Computed values

Formula  Space group  Theory  Result
tetragonal Ba₂Ti₂O₅  P4/mmm  r²SCAN  average volume per atom 14.4 A^3/atom
tetragonal Rb₂NaMnF₆  I4/mmm  HSE06, on the structure from r2SCAN+U, of the electrons alone, at long wavelengths  birefringence 0.033; refractive index 1.466